Computed values

[rev-vdW-DF2] TaSn2VTe8 (P2/m): average volume per atom = 29.3 Å³/atom
[DFT-LDA] SrKSb (P63/mmc): average volume per atom = 32.7 Å³/atom